1. CrMnPBi in P3m1: PET-OMat-S (machine-learned potential) incompressibility 63 GPa
2. B2 AlRh in Pm$\bar{3}$m: CHGNet 0.3.0 (machine-learned potential) incompressibility 147 GPa
3. Pb2ZrTiO6 in Amm2: DFT-PBE (remark: doubtful: the cell is unstable against strain in DFT) incompressibility 101 GPa [measured: PbZr0.5Ti0.5O3 (alloy): bulk modulus = 76 GPa (ceramic, sample possibly porous)]
4. Sc$_{2}$Ga$_{2}$AlN$_{5}$ in R3m: MACE-MPA-0 (machine-learned potential) incompressibility 215 GPa
5. HfTa2Nb4N7 in C2/m: SevenNet-0 (machine-learned potential) incompressibility 308 GPa
6. PdNi$_{3}$GeSi$_{3}$ in Pm: MACE-MPA-0 (machine-learned potential) incompressibility 149 GPa
7. In$_{3}$PAs$_{2}$ in P3m1: PET-OMat-S (machine-learned potential) incompressibility 51 GPa
8. Y$_{2}$Re$_{4}$SnGeC$_{2}$ in Amm2: PET-OMat-S (machine-learned potential) incompressibility 176 GPa
9. MgHg$_{3}$O$_{4}$ in Pm: SevenNet-l3i5 (machine-learned potential) incompressibility 90 GPa
10. L12 NiPt3 in Pm-3m: AM05 incompressibility 273 GPa
11. B1 GaAs: PBE+D4 incompressibility 83 GPa [measured: GaAs (phase not stated): bulk modulus = 78.4 GPa (single crystal, 77.4 K, from single-crystal elastic constants)]
12. stannite Cu2ZnGeS4 in I-42m: DFT-PBEsol incompressibility 86 GPa
13. GaAl$_{2}$F$_{9}$ in P4/mmm: SevenNet-l3i5 (machine-learned potential) incompressibility 120 GPa
14. Ga$_{2}$AlAs$_{3}$ in P3m1: DFT-PBE incompressibility 65 GPa
15. Ti2InCN2 in Cm: PET-OMat-S (machine-learned potential) incompressibility 198 GPa
16. beta-LiAsSe$_{2}$: PET-MAD-S 1.6 (machine-learned potential) (remark: doubtful: the cell is unstable against strain in DFT) incompressibility 20 GPa
17. CdHgS2 in P3m1: PET-OMat-S+D3(BJ) (machine-learned potential) incompressibility 57 GPa
18. Sc$_{2}$PdIn in F$\bar{4}$3m: MACE-MPA-0 (machine-learned potential) incompressibility 82 GPa
19. Co in Fm$\bar{3}$m: optB86b-vdW incompressibility 234 GPa [measured: bulk modulus = 187 GPa (fcc)]
20. RbGaSiO4 in P63: MACE-MPA-0 (machine-learned potential) incompressibility 61 GPa
21. Fe$_{3}$Ge$_{2}$ in P$\bar{6}$m2: DFT-PBEsol incompressibility 166 GPa
22. Al$_{5}$NP$_{2}$As$_{2}$ in R3m: PET-MAD-S 1.6 (machine-learned potential) incompressibility 86 GPa
23. D023 TiAl$_{3}$: DFT-PBE incompressibility 106 GPa [measured: TiAl3 (tI8, I4/mmm): bulk modulus = 105.6 GPa (polycrystal, average of single-crystal constants)]
24. Mg2GeSiO6 in Cc: SevenNet-0 (machine-learned potential) incompressibility 93 GPa